non-crystalline In–Ga–Zn oxide with [In]:[Ga]:[Zn] = 1:1:2, O atom (bonded to 1 In, 1 Ga and 2 Zn; 3.16 Å from the defect) at an O vacancy holding one H (charge +1; as H on metal; the missing O was bonded to 1 In, 1 Ga and 2 Zn; nearest metals Zn at 1.9 Å, Zn at 1.9 Å, In at 2.3 Å, Ga at 2.9 Å and Ga at 3.6 Å) by r²SCAN (remark: such values missed their lab check; a learned potential made the glass) → quadrupole coupling C_Q of ¹⁷O 3.95 MHz, field-gradient asymmetry η 0.44
non-crystalline In–Ga–Zn oxide with [In]:[Ga]:[Zn] = 1:2:1, O atom (bonded to 2 In and 2 Ga; 3.87 Å from the defect) at an O vacancy (charge +2; the missing O was bonded to 1 In and 2 Ga; nearest metals In at 1.8 Å, Ga at 1.9 Å, Ga at 2.2 Å, Ga at 3.5 Å and Zn at 3.7 Å) by r²SCAN (remark: such values missed their lab check; a learned potential made the glass; includes a lasting rearrangement of the glass; the sign means little, as η is near 1) → quadrupole coupling C_Q of ¹⁷O -1.63 MHz, field-gradient asymmetry η 0.99
amorphous indium-zinc oxide (1:2 In:Zn), O atom (bonded to 1 In and 3 Zn; 3.49 Å from the defect) at interstitial H (charge +1; as a hydroxyl; nearest metals Zn at 2.5 Å, Zn at 2.6 Å, In at 2.6 Å, In at 2.6 Å and Zn at 2.8 Å) by r²SCAN (remark: such values missed their lab check; a learned potential made the glass) → quadrupole coupling C_Q of ¹⁷O -1.91 MHz, field-gradient asymmetry η 0.84
amorphous InGaZnO4, O atom (bonded to 2 In, 1 Ga and 1 Zn; 3.12 Å from the defect) at interstitial H (charge -1; as H on metal; nearest metals In at 1.7 Å, Ga at 2.4 Å, In at 2.6 Å, In at 3.1 Å and In at 3.2 Å) by r²SCAN (remark: such values missed their lab check; a learned potential made the glass; usually not the lowest form at this charge; the sign means little, as η is near 1) → quadrupole coupling C_Q of ¹⁷O -2.61 MHz, field-gradient asymmetry η 0.99
non-crystalline In–Ga–Zn oxide with [In]:[Ga]:[Zn] = 2:1:2, O atom (bonded to 2 In and 2 Zn; 2.90 Å from the defect) at interstitial H (charge -1; as H on metal; nearest metals Zn at 1.6 Å, Ga at 1.8 Å, In at 3.0 Å, Zn at 3.5 Å and In at 3.5 Å) by HSE06 on r2SCAN geometries (remark: such values missed their lab check; a learned potential made the glass; usually not the lowest form at this charge; includes a lasting rearrangement of the glass) → quadrupole coupling C_Q of ¹⁷O -2.07 MHz
non-crystalline In–Ga–Zn oxide with [In]:[Ga]:[Zn] = 2:2:1, O atom (bonded to 2 In and 1 Ga; 3.73 Å from the defect) at interstitial H (charge -1; as a hydroxyl; nearest metals Ga at 2.3 Å, In at 2.7 Å, Ga at 2.9 Å, In at 2.9 Å and Ga at 2.9 Å) by r²SCAN (remark: such values missed their lab check; a learned potential made the glass; metals trap two of the electrons, and in HSE06 such forms are almost never as stable as charge +1) → quadrupole coupling C_Q of ¹⁷O 4.53 MHz, field-gradient asymmetry η 0.51
amorphous gallium-zinc oxide (1:2 Ga:Zn), O atom (bonded to 1 Ga and 2 Zn; 3.55 Å from the defect) at an O vacancy holding one H (charge +1; as H on metal; the missing O was bonded to 2 Ga and 2 Zn; nearest metals Ga at 1.7 Å, Zn at 2.5 Å, Zn at 2.7 Å, Zn at 3.4 Å and Ga at 3.6 Å) by HSE06 on r2SCAN geometries (remark: such values missed their lab check; a learned potential made the glass; includes a lasting rearrangement of the glass) → quadrupole coupling C_Q of ¹⁷O 5.72 MHz
amorphous In-Ga-Zn oxide (In:Ga:Zn = 4:2:3), O atom (bonded to 4 In; 3.19 Å from the defect) at interstitial H (charge +1; as a hydroxyl; nearest metals In at 2.6 Å, In at 2.6 Å, In at 2.7 Å, Ga at 2.8 Å and In at 3.0 Å) by HSE06 on r2SCAN geometries (remark: such values missed their lab check; a learned potential made the glass) → quadrupole coupling C_Q of ¹⁷O 3.03 MHz
amorphous gallium-zinc oxide (1:5 Ga:Zn), O atom (bonded to 3 Zn at 1.90 to 1.94 Å) (the lower in coupling of 2 such), quenched, defect-free, sample ID 1 by HSE06 on r2SCAN geometries (remark: such values missed their lab check; a learned potential made the glass; the sign means little, as η is near 1) → quadrupole coupling C_Q of ¹⁷O 2.50 MHz
amorphous indium-gallium oxide (3:1 In:Ga), O atom (bonded to 1 In and 2 Ga; 3.04 Å from the defect) at an O vacancy holding two H (charge +2; as one H on metal and a hydroxyl; the missing O was bonded to 1 In and 2 Ga; nearest metals Ga at 1.7 Å, Ga at 2.2 Å, In at 2.4 Å, In at 3.2 Å and Ga at 3.4 Å) by r²SCAN (remark: such values missed their lab check; a learned potential made the glass; includes a lasting rearrangement of the glass) → quadrupole coupling C_Q of ¹⁷O 3.33 MHz, field-gradient asymmetry η 0.26
amorphous Ga-Zn oxide (Ga:Zn = 2:1), O atom (bonded to 3 Ga; 2.65 Å from the defect) at an O vacancy holding one H (charge -1; as H on metal; the missing O was bonded to 3 Ga; nearest metals Ga at 1.9 Å, Ga at 1.9 Å, Ga at 2.3 Å, Zn at 3.2 Å and Ga at 3.3 Å) by HSE06 on r2SCAN geometries (remark: such values missed their lab check; a learned potential made the glass; metals trap two of the electrons, and in HSE06 such forms are almost never as stable as charge +1) → quadrupole coupling C_Q of ¹⁷O 6.21 MHz
amorphous indium-zinc oxide (1:1 In:Zn), O atom (bonded to 3 In and 1 Zn at 2.01 to 2.27 Å), quenched, defect-free, sample ID 1 by r²SCAN (remark: such values missed their lab check; a learned potential made the glass) → quadrupole coupling C_Q of ¹⁷O 0.95 MHz, field-gradient asymmetry η 0.41
non-crystalline In–Ga–Zn oxide with [In]:[Ga]:[Zn] = 2:1:1, O atom (bonded to 1 In, 1 Ga and 2 Zn at 1.92 to 2.14 Å), quenched, defect-free, sample ID 5 by HSE06 on r2SCAN geometries (remark: such values missed their lab check; a learned potential made the glass) → quadrupole coupling C_Q of ¹⁷O -3.49 MHz
amorphous indium-zinc oxide (5:1 In:Zn), O atom (bonded to 5 In at 2.18 to 2.41 Å), quenched, defect-free, sample ID 1 by r²SCAN (remark: such values missed their lab check; a learned potential made the glass) → quadrupole coupling C_Q of ¹⁷O 2.29 MHz, field-gradient asymmetry η 0.28
amorphous indium-gallium oxide (1:5 In:Ga), O atom (bonded to 3 Ga; 2.65 Å from the defect) at an O vacancy holding two H (charge +2; as one H on metal and a hydroxyl; the missing O was bonded to 1 In and 3 Ga; nearest metals Ga at 1.9 Å, Ga at 2.2 Å, Ga at 2.3 Å, In at 2.5 Å and Ga at 3.6 Å) by LAK on r2SCAN geometries (remark: such values missed their lab check; a learned potential made the glass) → quadrupole coupling C_Q of ¹⁷O 5.25 MHz
amorphous In-Ga oxide (In:Ga = 1:2), O atom (bonded to 1 In and 2 Ga; 3.22 Å from the defect) at interstitial H (charge +1; as a hydroxyl; nearest metals Ga at 2.4 Å, Ga at 2.5 Å, In at 2.6 Å, In at 2.9 Å and In at 3.1 Å) by HSE06 on r2SCAN geometries (remark: such values missed their lab check; a learned potential made the glass) → quadrupole coupling C_Q of ¹⁷O 4.32 MHz
non-crystalline In–Ga–Zn oxide with [In]:[Ga]:[Zn] = 5:1:6, O atom (bonded to 2 In and 1 Zn at 1.89 to 2.11 Å), quenched, defect-free, sample ID 1 by HSE06 on r2SCAN geometries (remark: such values missed their lab check; a learned potential made the glass) → quadrupole coupling C_Q of ¹⁷O 4.68 MHz
non-crystalline In–Ga–Zn oxide with [In]:[Ga]:[Zn] = 1:3:2, O atom (bonded to 2 In and 1 Zn; to 2 In and 2 Zn without the defect; 3.47 Å from the defect) at interstitial H (charge -1; as a hydroxyl; nearest metals Ga at 2.4 Å, Zn at 2.5 Å, Zn at 2.5 Å, Zn at 2.7 Å and Ga at 2.7 Å) by LAK on r2SCAN geometries (remark: such values missed their lab check; a learned potential made the glass; metals trap two of the electrons, and in HSE06 such forms are almost never as stable as charge +1; includes a lasting rearrangement of the glass) → quadrupole coupling C_Q of ¹⁷O 3.76 MHz
non-crystalline In–Ga–Zn oxide with [In]:[Ga]:[Zn] = 5:1:3, O atom (bonded to 1 Ga and 2 Zn; 2.90 Å from the defect) at an O vacancy (charge 0; the missing O was bonded to 2 In and 2 Zn; nearest metals In at 1.4 Å, Zn at 1.8 Å, Zn at 2.6 Å, In at 2.6 Å and Zn at 3.1 Å) by LAK on r2SCAN geometries (remark: such values missed their lab check; a learned potential made the glass) → quadrupole coupling C_Q of ¹⁷O 4.49 MHz
non-crystalline In–Ga–Zn oxide with [In]:[Ga]:[Zn] = 1:1:4, O atom (bonded to 1 In, 1 Ga and 1 Zn; 1.85 Å from the defect) at interstitial H (charge -1; as a hydroxyl; nearest metals Ga at 2.5 Å, Zn at 2.6 Å, Zn at 2.6 Å, In at 2.6 Å and Zn at 2.7 Å) by LAK on r2SCAN geometries (remark: such values missed their lab check; a learned potential made the glass; it may ionize in a larger cell; metals trap two of the electrons, and in HSE06 such forms are almost never as stable as charge +1) → quadrupole coupling C_Q of ¹⁷O 3.64 MHz
amorphous indium-gallium oxide (2:1 In:Ga), O atom (bonded to 2 In and 1 Ga; to 3 In and 1 Ga without the defect; 2.21 Å from the defect) at an O vacancy (charge +2; the missing O was bonded to 3 In and 1 Ga; nearest metals Ga at 2.1 Å, In at 2.4 Å, In at 2.6 Å, Ga at 3.2 Å and In at 3.3 Å) by LAK on r2SCAN geometries (remark: such values missed their lab check; a learned potential made the glass; the sign means little, as η is near 1) → quadrupole coupling C_Q of ¹⁷O 3.40 MHz
non-crystalline In–Ga–Zn oxide with [In]:[Ga]:[Zn] = 2:1:3, O atom (bonded to 4 In; 3.77 Å from the defect) at an O vacancy holding one H (charge -1; as H on metal; the missing O was bonded to 2 In and 1 Zn; nearest metals Zn at 1.8 Å, In at 2.1 Å, In at 2.3 Å, In at 3.3 Å and In at 3.4 Å) by r²SCAN (remark: such values missed their lab check; a learned potential made the glass; metals trap two of the electrons, and in HSE06 such forms are almost never as stable as charge +1; includes a lasting rearrangement of the glass; the sign means little, as η is near 1) → quadrupole coupling C_Q of ¹⁷O 1.71 MHz, field-gradient asymmetry η 0.97
non-crystalline In–Ga–Zn oxide with [In]:[Ga]:[Zn] = 3:2:1, O atom (bonded to 3 In and 1 Ga; 3.51 Å from the defect) at interstitial H (charge +1; as a hydroxyl; nearest metals Ga at 2.4 Å, In at 2.6 Å, Zn at 2.6 Å, Ga at 2.8 Å and In at 3.1 Å) by LAK on r2SCAN geometries (remark: such values missed their lab check; a learned potential made the glass) → quadrupole coupling C_Q of ¹⁷O -2.72 MHz
amorphous In-Ga-Zn oxide (In:Ga:Zn = 4:1:1), O atom (bonded to 3 In and 1 Zn; 3.32 Å from the defect) at an O vacancy (charge +2; the missing O was bonded to 3 In and 1 Ga; nearest metals In at 2.2 Å, In at 2.3 Å, In at 2.4 Å, Ga at 2.4 Å and In at 3.1 Å) by LAK on r2SCAN geometries (remark: such values missed their lab check; a learned potential made the glass) → quadrupole coupling C_Q of ¹⁷O 2.65 MHz
non-crystalline In–Ga–Zn oxide with [In]:[Ga]:[Zn] = 10:1:1, O atom (bonded to 4 In; 3.00 Å from the defect) at interstitial H (charge -1; as a hydroxyl; nearest metals In at 2.4 Å, In at 2.5 Å, In at 2.6 Å, In at 2.9 Å and In at 3.1 Å) by LAK on r2SCAN geometries (remark: such values missed their lab check; a learned potential made the glass; it may ionize in a larger cell; metals trap two of the electrons, and in HSE06 such forms are almost never as stable as charge +1) → quadrupole coupling C_Q of ¹⁷O 2.46 MHz
non-crystalline In–Ga–Zn oxide with [In]:[Ga]:[Zn] = 3:1:2, O atom (bonded to 2 In and 1 Ga; 3.78 Å from the defect) at interstitial H (charge -1; as H on metal; nearest metals In at 1.8 Å, Ga at 2.2 Å, Zn at 2.3 Å, In at 3.1 Å and In at 3.3 Å) by HSE06 on r2SCAN geometries (remark: such values missed their lab check; a learned potential made the glass; usually not the lowest form at this charge) → quadrupole coupling C_Q of ¹⁷O 4.89 MHz
amorphous Ga2O3, O atom (bonded to 3 Ga; 2.54 Å from the defect) at an O vacancy holding two H (charge +2; as one H on metal and a hydroxyl; the missing O was bonded to 3 Ga; nearest metals Ga at 1.8 Å, Ga at 1.9 Å, Ga at 2.2 Å, Ga at 2.8 Å and Ga at 2.9 Å) by LAK on r2SCAN geometries (remark: such values missed their lab check; a learned potential made the glass) → quadrupole coupling C_Q of ¹⁷O 6.18 MHz
amorphous indium-zinc oxide (1:5 In:Zn), O atom (bonded to 4 Zn at 1.91 to 1.99 Å), quenched, defect-free, sample ID 1 by HSE06 on r2SCAN geometries (remark: such values missed their lab check; a learned potential made the glass; the sign means little, as η is near 1) → quadrupole coupling C_Q of ¹⁷O -1.41 MHz